- CdH$_2$O$_4$Si (No. 6): GGA-PBEsol hole conductivity effective mass (directional harmonic mean) 1.264 m_e